formula	symmetry	method	result
Y5PtIn4	P4/mmm	r²SCAN	formation energy -0.75 eV/atom
CsIBr6	C2/m	r²SCAN+SOC	valence spin splitting 0.00 meV; valence spin splitting coefficient α 0.00 eV Å; conduction spin splitting 0.00 meV; conduction spin splitting coefficient α 0.00 eV Å
Na6Hg3F14	P3	r²SCAN	formation energy -2.15 eV/atom
TbReB₄	Pbam, #55	r²SCAN	permittivity at 633 nm (ε1) 8.1; permittivity at 633 nm (ε2) 16